When monoclinic ordered Ga2Te0.5S1.5Se [Cm, no. 8] is calculated with PBEsol, the transverse sound velocity vt of the polycrystalline aggregate is 1.988 km s⁻¹ and the Debye temperature (elastic) is 220.4 K.

When Al4SbAs3 [P21] is calculated with PBEsol, the transverse sound velocity vt of the polycrystalline aggregate is 2.988 km s⁻¹ and the Debye temperature (elastic) is 351.9 K.